Computed values

[rev-vdW-DF2//r2SCAN+rVV10] clean (100) surface of TiN, inhibitor layer of benzoic acid (bound by PhCOOH → C7H5O2* + ½ H2), lateral cell area: 1.78 nm² (remark: r2SCAN+rVV10 missed its lab check on layers' densities and losses; its electronic state is in doubt): saturation coverage, until sites run out or further molecules gain over 1.8 eV less than the first = 5.6 molecules per nm²
[r2SCAN+rVV10] bare cubic TaN(100), distorted, inhibitor layer of butylphosphonic acid (bound by BuPO3H2 → PC4H10O3* + ½ H2), 1.54 nm² cell (remark: this method missed its lab check on layers' densities and losses; its electronic state is in doubt; r2SCAN+rVV10's magnetism here may be an artefact): saturation coverage, until sites run out or further molecules gain over 1.9 eV less than the first = 5.2 molecules per nm²
[r2SCAN+rVV10] amorphous Al2O3 surface bearing 7.2 OH groups per nm², inhibitor layer of trimethoxy(phenyl)silane (bound by SiPh(OMe)3 + H* → SiC8H11O2* + CH4O), lateral cell area: 1.11 nm² (remark: this method missed its lab check on layers' densities and losses; one patch of a glass that a learned potential made; sensitive to the site; the full layer is bonded otherwise than a lone molecule; the slab has a lower form): saturation coverage, until sites run out or further molecules gain over 0.7 eV less than the first = 1.8 molecules per nm²
[RPBE//r2SCAN+rVV10] Ru(0001)-(2×2)-O (0.25 ML, hcp sites), inhibitor layer of butanethiol (bound by BuSH → C4H9S* + ½ H2), lateral cell area: 1.76 nm² (remark: r2SCAN+rVV10 missed its lab check on layers' densities and losses): saturation coverage, until sites run out or further molecules gain over 1.6 eV less than the first = 5.7 molecules per nm²
[rev-vdW-DF2//r2SCAN+rVV10] clean (111) surface of rhodium, inhibitor layer of (dimethylamino)trimethylsilane (bound by SiMe3(NMe2) → SiC5H14N* + ½ H2), lateral cell area: 0.99 nm² (remark: r2SCAN+rVV10 missed its lab check on layers' densities and losses; its electronic state is in doubt): saturation coverage, until sites run out or further molecules gain over 1.0 eV less than the first = 2.0 molecules per nm²